First-principles data

bare NiSi (010) substrate (Pnma axes, b < a, c), C atom (bonded to O and Co; one of 2 alike) of intact adsorbed Co(CO)3(NO), 0.89 nm⁻² coverage
functional: RPBE ΔSCF on r2SCAN+rVV10 geometries
remark: not checked against measurements; the thin slab distorts; the surface is metastable, as it has a lower form; partly dissociated, with a bond stretched by over 18%; a bond of the surface opens
ΔBE(C 1s) vs. C bonded to O and Co in Co(CO)3(NO)(g), bare-surface work function added: -2.78 eV

bare amorphous InGaZnO4, C atom (in C2H6N; bonded to 3 H and N; one of 2 alike) of the adsorbed product of the step Ta(NMe2)5 → Ta(NMe2)4* + NMe2*, coverage 0.86 per nm²
functional: r2SCAN ΔSCF on r2SCAN+rVV10 geometries
remark: not checked against measurements; one small patch, and a learned potential made the glass; the product may have lower forms
core-level C 1s binding-energy shift (relative to C bonded to 3 H and N in gaseous Ta(NMe2)5): 0.43 eV
initial-state part of the C 1s shift (relative to C bonded to 3 H and N in gaseous Ta(NMe2)5): 1.38 eV
final-state (screening) part of the C 1s shift (relative to C bonded to 3 H and N in gaseous Ta(NMe2)5): -0.95 eV

β-Si3N4(0001) surface with 6.0 NH2 and 6.0 NH groups per nm², C atom (bonded to 3 H and Al) of intact adsorbed AlMeCl2, 0.67 nm⁻² coverage
functional: HSE06 ΔSCF on r2SCAN+rVV10 geometries
remark: not checked against measurements
core-level C 1s binding-energy shift (relative to C bonded to 3 H and Al in gaseous AlMeCl2): -2.97 eV

C (Fd-3m), Nb on C's site, charge +1, atom: C with 4 C at 1.51 to 1.59 Å and 1 Nb at 2.20 Å, 2.2 Å from the defect
functional: HSE06 ΔSCF on r2SCAN geometries
remark: such values missed their lab check
ΔE_B(C 1s) relative to the perfect crystal: 1.54 eV

clean (110) surface of RuAl, C atom (bonded to H, 2 C and Ru; one of 4 alike) of intact adsorbed (benzene)(1,3-cyclohexadiene)ruthenium, 1.00 nm⁻² coverage
functional: r2SCAN ΔSCF on r2SCAN+rVV10 geometries
remark: not checked against measurements; partly dissociated, with a bond stretched by over 18%; at best metastable, as a reacted form is lower
core-level C 1s binding-energy shift (relative to C bonded to H, 2 C and Ru in gaseous Ru(C6H6)(chd), 1.41, 1.42 and 2.21 Å from its heavy neighbours, after adding the adsorbate-free surface's work function): -1.31 eV
initial-state part of the C 1s shift (relative to C bonded to H, 2 C and Ru in gaseous Ru(C6H6)(chd), 1.41, 1.42 and 2.21 Å from its heavy neighbours, after adding the adsorbate-free surface's work function): 0.88 eV
final-state (screening) part of the C 1s shift (relative to C bonded to H, 2 C and Ru in gaseous Ru(C6H6)(chd), 1.41, 1.42 and 2.21 Å from its heavy neighbours, after adding the adsorbate-free surface's work function): -2.19 eV

bare Rh(111), C atom (in CH3; bonded to 3 H, and to 3 Rh of the surface; one of 2 alike) of reacted InMe3 (split into CH3In (on Rh) and 2 × CH3 (on Rh)), coverage 1.01 per nm²
functional: RPBE ΔSCF on r2SCAN+rVV10 geometries
remark: not checked against measurements; other products may be lower
ΔBE(C 1s) vs. C bonded to 3 H and In in InMe3(g) (adsorbate-free surface work function added): -0.21 eV

clean (100) surface of TiN, C atom (in C4F5; bonded to 2 C, and to Ti of the surface) of reacted hexafluorobutadiene (split into C4F5 (on Ti) and F (on Ti)), 0.86 nm⁻² coverage
functional: PBEsol ΔSCF on r2SCAN+rVV10 geometries
remark: not checked against measurements; other products may be lower
core-level C 1s binding-energy shift (relative to C bonded to 2 C and F in gaseous C4F6, after adding the adsorbate-free surface's work function): -6.99 eV

bare Si(100), with buckled dimers (p(2×2)), C atom (bonded to O and Mo; C-O 1.14 Å, C-Mo 2.11 Å; one of 2 alike) of intact adsorbed Mo(CO)6, coverage 0.85 per nm²
functional: r2SCAN ΔSCF on r2SCAN+rVV10 geometries
remark: not checked against measurements; at best metastable, as a reacted form is lower; less sure, as electrons probably drifted into a level that the hole pulls down
core-level C 1s binding-energy shift (relative to C bonded to O and Mo in gaseous hexacarbonylmolybdenum): -0.95 eV
final-state (screening) part of the C 1s shift (relative to C bonded to O and Mo in gaseous hexacarbonylmolybdenum): -1.50 eV

nitrided SiO2 on 4H-SiC(11-20), C atom (bonded to 1 H at 1.10 Å and 3 Si at 1.87 Å; 0.7 Å into the 4H-SiC from the interface) in a stack
functional: r2SCAN ΔSCF on HSE06 geometries
remark: atoms' shifts narrowly missed their lab check; one small model of the interface
ΔBE(C 1s) vs. the 4H-SiC interior mean: 0.48 eV

a-HfO2 (6.7 OH/nm²), C atom (bonded to 3 H and Si; one of 3 alike) of intact adsorbed trimethyl(pyrrolidino)silane, 0.84 nm⁻² coverage
functional: HSE06 ΔSCF on r2SCAN+rVV10 geometries
remark: not checked against measurements; one small patch, and a learned potential made the glass
core-level C 1s binding-energy shift (relative to C bonded to 3 H and Si in gaseous SiMe3(NC4H8)): -0.53 eV

bare Cu(111), C atom (bonded to H and 2 C; one of 4 alike) of intact adsorbed benzotriazole, coverage 1.14 per nm²
functional: r2SCAN ΔSCF on r2SCAN+rVV10 geometries
remark: not checked against measurements
core-level C 1s binding-energy shift (relative to C bonded to H and 2 C in gaseous benzotriazole, 1.38 and 1.40 Å from its heavy neighbours, after adding the adsorbate-free surface's work function): -1.20 eV
initial-state part of the C 1s shift (relative to C bonded to H and 2 C in gaseous benzotriazole, 1.38 and 1.40 Å from its heavy neighbours, after adding the adsorbate-free surface's work function): 1.54 eV
final-state (screening) part of the C 1s shift (relative to C bonded to H and 2 C in gaseous benzotriazole, 1.38 and 1.40 Å from its heavy neighbours, after adding the adsorbate-free surface's work function): -2.74 eV

clean Ru(0001), C atom (in C2H5N; bonded to 2 H and N, and to Ru of the surface) of the adsorbed product of the step NMe2* → MeN=CH2* + H* (earlier: NMe2 is adsorbed alone), 0.99 nm⁻² coverage
functional: r2SCAN ΔSCF on r2SCAN+rVV10 geometries
remark: not checked against measurements; the product may have lower forms
core-level C 1s binding-energy shift (relative to C bonded to 3 H and N in gaseous HNMe2, after adding the adsorbate-free surface's work function): -2.56 eV
initial-state part of the C 1s shift (relative to C bonded to 3 H and N in gaseous HNMe2, after adding the adsorbate-free surface's work function): 1.23 eV
final-state (screening) part of the C 1s shift (relative to C bonded to 3 H and N in gaseous HNMe2, after adding the adsorbate-free surface's work function): -3.79 eV

α-cristobalite SiO2(101) surface with 4.9 single silanol groups per nm², C atom (in C5H14InO; bonded to H, O and 2 C) of reacted InMe2(OiPr) (turned into C5H14InO (with H from the slab, on O)), 0.61 nm⁻² coverage
functional: HSE06 ΔSCF on r2SCAN+rVV10 geometries
remark: not checked against measurements; other products may be lower
core-level C 1s binding-energy shift (relative to C bonded to H, O and 2 C in gaseous InMe2(OiPr)): 1.44 eV

bare bixbyite In2O3(111), C atom (in C2H5S; bonded to 3 H and C) of reacted EtSH (split into C2H5S (on In) and H (on O)), coverage 0.56 per nm²
functional: r2SCAN ΔSCF on r2SCAN+rVV10 geometries
remark: not checked against measurements; other products may be lower
C 1s XPS chemical shift from C bound to 3 H and one C in gas-phase CH3CH2SH: -0.80 eV
initial-state part of the C 1s shift (relative to C bonded to 3 H and C in gaseous EtSH): 0.39 eV
final-state (screening) part of the C 1s shift (relative to C bonded to 3 H and C in gaseous EtSH): -1.19 eV

Si0.5Ge0.5(100)-(2×1), with one H on each dimer atom, C atom (in C5H13AlO; bonded to H, O and 2 C) of reacted AlMe2(OiPr) (inserted into a surface Ge-Si bond), coverage 0.82 per nm²
functional: r2SCAN ΔSCF on r2SCAN+rVV10 geometries
remark: not checked against measurements; one random arrangement of the alloy; other products may be lower; less sure, as electrons probably drifted into a level that the hole pulls down
chemical shift of the C 1s binding energy against C with H, O and 2 C neighbours in a free dimethylaluminium isopropoxide (DMAI) molecule: -0.07 eV
final-state (screening) part of the C 1s shift (relative to C bonded to H, O and 2 C in gaseous AlMe2(OiPr)): -1.63 eV

clean CoSi2(111) surface with Si–Co–Si trilayer termination, C atom (in C4CoO4; bonded to O and Co, and to Co and Si of the surface) of reacted Co2(CO)8 (split into 2 × C4CoO4 (on Co and Si)), 0.91 nm⁻² coverage
functional: PBEsol ΔSCF on r2SCAN+rVV10 geometries
remark: not checked against measurements; other products may be lower
ΔBE(C 1s) vs. C bonded to O and Co in Co2(CO)8(g), bare-surface work function added: -2.76 eV

clean Ir(111), C atom (in C2H5; bonded to 3 H and C) of reacted ZnEt2 (split into C2H5Zn (on Ir) and C2H5 (on Ir)), 0.98 nm⁻² coverage
functional: r2SCAN ΔSCF on r2SCAN+rVV10 geometries
remark: not checked against measurements; other products may be lower
ΔBE (C 1s, adsorbate-free surface WF added) vs. C bonded to 3 H and C in DEZn gas: -1.35 eV
initial-state part of the C 1s shift (relative to C bonded to 3 H and C in gaseous ZnEt2, after adding the adsorbate-free surface's work function): 1.00 eV
final-state (screening) part of the C 1s shift (relative to C bonded to 3 H and C in gaseous ZnEt2, after adding the adsorbate-free surface's work function): -2.35 eV

bare W(110), C atom (bonded to H and 2 N, and to W of the surface) of intact adsorbed imidazole, coverage 0.88 per nm²
functional: RPBE ΔSCF on r2SCAN+rVV10 geometries
remark: not checked against measurements
core-level C 1s binding-energy shift (relative to C bonded to H and 2 N in gaseous imidazole, after adding the adsorbate-free surface's work function): -1.85 eV

clean Co(0001), C atom (bonded to 2 O and C) of intact adsorbed acetic acid, 1.19 nm⁻² coverage
functional: RPBE ΔSCF on r2SCAN+rVV10 geometries
remark: not checked against measurements
C 1s binding energy shift with respect to C bound to 2 O and another C in gaseous AcOH (adsorbate-free surface's work function added): -2.88 eV

pristine α-Al2O3(0001), C atom (bonded to 3 H and Ga; C-Ga 1.99 Å) of intact adsorbed GaMe3, 0.73 nm⁻² coverage
functional: HSE06 ΔSCF on r2SCAN+rVV10 geometries
remark: not checked against measurements; at best metastable, as a reacted form is lower
C 1s XPS chemical shift vs. gas-phase Ga(CH3)3 (C bonded to 3 H and Ga): 0.04 eV

Mo(110)-(2×1) with 0.5 ML of O in threefold hollow sites, C atom (bonded to 3 C and Ru; one of 2 alike) of intact adsorbed tricarbonyl(2,3-dimethylbutadiene)ruthenium, 0.89 nm⁻² coverage
functional: PBEsol ΔSCF on r2SCAN+rVV10 geometries
remark: not checked against measurements; at best metastable, as a reacted form is lower
core-level C 1s binding-energy shift (relative to C bonded to 3 C and Ru in gaseous Ru(dmbd)(CO)3, after adding the adsorbate-free surface's work function): -1.18 eV

4H-SiC (P6_3mc), interstitial fluorine atom (F_{i}), 4H polytype, charge -1, atom: C with 4 Si at 1.84 to 1.94 Å and 1 F at 2.29 Å, 2.3 Å from the defect
functional: HSE06 ΔSCF on r2SCAN geometries
remark: such values missed their lab check
ΔE_B(C 1s) relative to the same site in the perfect lattice: -0.82 eV
ΔE_B(C 1s) relative to the perfect-crystal C site average: -0.79 eV

bare MgO(100), C atom (bonded to 3 H and N; one of 2 alike) of intact adsorbed HNMe2, coverage 0.71 per nm²
functional: PBEsol ΔSCF on r2SCAN+rVV10 geometries
remark: not checked against measurements
core-level C 1s binding-energy shift (relative to C bonded to 3 H and N in gaseous HNMe2): -0.57 eV

monoclinic ZrO2(-111) hydroxylated to 4.5 bridged OH groups/nm², C atom (in C9H24HfN3; bonded to 2 H, N and C; one of 3 alike) of the adsorbed product of the step O-H* + Hf(NEtMe)4 → O-Hf(NEtMe)3* + HNEtMe, 0.75 nm⁻² coverage
functional: PBEsol ΔSCF on r2SCAN+rVV10 geometries
remark: not checked against measurements; the product may have lower forms
C 1s BE shift from C with 2 H, N and C as bonded neighbors in TEMAH vapor: -0.71 eV